Computed values

Ni9FeTi2 [No. 123]
functional: r2SCAN
total magnetic moment per atom: 0.45 Bohr magnetons per atom

PtFeMnTi [No. 47], +2.4% [001] uniaxial strain, lateral dimensions fixed
functional: r2SCAN
remark: doubtful
total magnetic moment per atom: 1.23 Bohr magnetons per atom

PtNiO4 [No. 164], uniaxially strained by -1% along [0001]
functional: r2SCAN+rVV10
CBM effective mass: 1.21 m0

W3Se4STe [No. 8], 2 GPa
functional: r2SCAN+D3(BJ)
largest Te–ligand distance in the first coordination shell: 2.705 angstrom
relative volume change: -3.965 %

MoCu2Cl6 [No. 148]
functional: rev-vdW-DF2
ΔH_f: -0.82 eV per atom

ScCuAl4Ge2 [R-3m], +3.6% shear strain between [0001] and [11-20]
functional: PBEsol
D(E) averaged from about 0.2 eV below to about 0.2 eV above E_F: 0.203 states/eV per atom
total energy per atom referenced to zero strain: 4.199 meV atom⁻¹
τ: 2.136 GPa

WTi5C2 [No. 6]
functional: PET-OMat-S (machine-learned potential)
polycrystalline shear modulus in the Voigt-Reuss-Hill approximation: 58.54 GPa
aggregate Young's modulus Y (VRH): 154.8 GPa
Voigt-Reuss-Hill Poisson ratio ν_VRH: 0.322
polycrystalline longitudinal sound velocity: 5.848 km s⁻¹
transverse sound velocity v_t of the polycrystalline aggregate: 2.994 km s⁻¹
Debye temperature (elastic): 412.2 K

KMgBiI6 [P312], at 3 GPa
functional: PBEsol+D3(BJ)
hole eff. mass (directional harmonic avg.): 0.860 m0